DFT results

MgZnSe2 in R-3m, +2% uniaxial strain along [0001], other dimensions held by PBEsol (remark: without LO-TO splitting) → ω_max(Γ) 262 cm-1
SnSiC2 in P63mc, +3% shear strain between [1-100] and [0001] by PBE → hole effective mass (harmonic mean over directions) 0.473 mₑ, strain-induced change in total energy 3.477 meV atom⁻¹, shearing stress 2.759 GPa
T-phase BiFeO3, at a pressure of 3 GPa by r2SCAN → net magnetic moment μ 0.00 μB per atom [experimental value: BiFeO3 (perovskite): saturation moment per atom = 0.01 μB (in a saturating field, 5 K, weak ferromagnetism of canted antiferromagnet, epitaxial film, SQUID magnetometry)]
Hf3ZrS8 in P2/m by PBE (remark: doubtful) → electron effective mass 0.56 mₑ